Crystal & Symmetry & System & Theory & Remark & Result \\
\hline
the aqueous cleavage of the Si-O bond of Si(OH)2F-OSi(OH)3 (a cluster model of SiO2) by F⁻ & - & no further explicit waters, etchant at 1 mol/L, associative path & DLPNO-CCSD(T)/CBS//B3LYP-D4 plus ωB97M-V/SMD solvation & this method missed its lab check; with so few waters the separated reactants lie too high, so the etchant seems too reactive & G(reactant complex) − G(separated reactants) at 25 °C -70.2 kJ mol⁻¹; relative Gibbs energy of TS1 (Si-F formation, 25 °C, separated reactants taken as zero) -57.7 kJ mol⁻¹; G_rel of the intermediate (adduct, 25 °C, separated reactants as reference) -84.3 kJ mol⁻¹; Gibbs free energy of TS2 (Si–O bond cleavage with H transfer) relative to the separated reactants at 25 °C -18.2 kJ mol⁻¹; Gibbs free energy of the product complex relative to the separated reactants at 25 °C -55.3 kJ mol⁻¹ \\
amorphous form of Ga2O3 & - & Ga atom (bonded to 5 O; 2.48 Å from the defect) at an O vacancy (charge +2; the missing O was bonded to 3 Ga; nearest metals Ga at 2.2 Å, Ga at 2.5 Å, Ga at 2.5 Å, Ga at 3.0 Å and Ga at 3.6 Å) & DFT-r2SCAN & such values missed their lab check; a learned potential made the glass; the sign means little, as η is near 1 & C_Q (e²qQ/h) of ⁷¹Ga 12.4 MHz; η (EFG) 0.90 \\
Rh(CHD)* + O* → Rh* + cyclo-CH(O)CHCH2CH2CHCH* step on Rh(100) & - & chd: 1,3-cyclohexadiene & r²SCAN+rVV10//rev-vdW-DF2 & this method puts whole depositions too far uphill & Δ_rE for separately adsorbed species 0.59 eV \\
Zn2SnO4 & P4122 & interstitial F & DFT-r2SCAN & - & d_NN(F–Zn) at q = -1 1.92 Å \\
baddeleyite (ZrO2) & - & carbon–carbon complex (C_O–C_O), charge -1, spin 1/2, on the O site with 4 Zr at a mean 2.21 Å and the O site with 3 Zr at a mean 2.09 Å, about C1 symmetry, nucleus: Zr with 6 O at 2.08 to 2.29 Å and 1 C at 2.38 Å, 3.72 Å from the atom with the most spin & r²SCAN on HSE06 geometries & this charge is never the stable one & N↑ − N↓ in the atom's Voronoi cell 0.068 electrons \\
In-Ga-Zn oxide (amorphous, 1:3:6 metal atomic ratio) & - & Ga atom (neighbours O at 1.82, 1.83, 1.85 and 1.87 Å; nearest metal Zn at 3.05 Å), defect-free, quenched sample 6 & LAK ΔSCF on r²SCAN geometries & not checked against measurements; a learned potential made the glass & ΔBE(Ga 2p) relative to the Ga mean in the defect-free film -0.30 eV \\
(3NH2 + NH3)/GaN(0001) with one adsorbate on each top-layer Ga & - & C atom (in C5HF6O2, which has no bond to the surface; bonded to O and 2 C; one of 2 alike) of reacted hexafluoroacetylacetone (enol) (split into C5HF6O2 (with no bond to the surface) and H (on N)), coverage 0.95 per nm² & r²SCAN ΔSCF on r²SCAN+rVV10 geometries & its lab check passed, but had no case like this; the slab has an unscreened polarization field; the slab's own field lowers the top's lines by roughly 0.2 eV against the substrate's; other products may be lower & C 1s binding energy (referenced to the vacuum level of the adsorbate-free surface, calibrated to one measured line) 291.09 eV \\
reaction MoH2Cp2* → MoHCp2* + H* on Si-terminated tetragonal MoSi2(112) precovered with 4.8 CH3 per nm² & - & 1.65 nm² cell & harmonic transition-state theory on optB88-vdW//rev-vdW-DF2 & the same calculation in rev-vdW-DF2 missed its lab check on clean surfaces' barriers; the surface itself rearranges; the layer rearranges into a higher form than its reference, and a lower one may exist; may be too fast, as any rise to the separated fragments isn't counted & log10(k_f/s⁻¹) at 200 °C 2.3; log10(k_f/s⁻¹) at 300 °C 4.1; log10(k_f/s⁻¹) at 400 °C 5.3; common logarithm of the reaction probability per surface collision from the gas phase at 300 °C, layer blocking not included -8.2 \\
parallel CdI2-type ZnBr2-on-HfSe2 bilayer, AbC BcA stacked & - & sites lettered from the bottom, anions in capitals, strained to a common lattice & rev-vdW-DF2 with spin-orbit coupling & not checked against measurements & valence band maximum at the Γ point with respect to the top-surface vacuum level -5.429 eV; contribution of layer 1 from the bottom to the valence band maximum 100 %; contribution of layer 2 from the bottom to the valence band maximum 0.00 %; M-valley conduction band edge E_c relative to the vacuum level on the upper side -5.114 eV; fraction of the CBM probability density in layer 1 from the bottom 99 %; fraction of the CBM probability density in layer 2 from the bottom 1 % \\
In-Ga-Zn oxide (amorphous, 2:3:1 metal atomic ratio) & - & 12 O atoms (those within 4 Å of the defect) at an O vacancy holding one H (charge +1; as H on metal; the missing O was bonded to 3 In and 1 Ga; nearest metals In at 2.3 Å, In at 2.4 Å, Ga at 2.4 Å, In at 2.5 Å and Ga at 2.8 Å) & DFT-r2SCAN & not checked against measurements; a learned potential made the glass; without the cell's charged background, about 0.2 eV higher per unit of positive charge & site-averaged initial-state O 1s CLBE shift relative to the same sites without the defect 0.12 eV \\
amorphous LaAlO3 & - & one He atom & r²SCAN+rVV10 & not checked against measurements; a learned potential made the glass; in some cells the top is approximate, as no saddle converged, or a lower site may be missing & median percolation barrier for diffusion through 5 glass cells, each measured from its deepest site 0.99 eV; ZPE-corrected diffusion barrier (highest point on the lowest-barrier path through the glass, relative to the most stable site, median of 5 cells) 1.00 eV \\
In-Ga-O in the amorphous phase (In:Ga at. ratio 1:5) & - & O atom (bonded to 3 Ga; 2.37 Å from the defect) at an O vacancy with one H 4.1 Å away (charge +1; as H on metal; the missing O was bonded to 3 Ga; the metals nearest to the vacant site are Ga at 2.2 Å, Ga at 2.6 Å, Ga at 2.9 Å, Ga at 3.1 Å and Ga at 3.1 Å) & HSE06 on r²SCAN geometries & such values missed their lab check; a learned potential made the glass & ¹⁷O quadrupolar coupling constant C_Q 5.09 MHz \\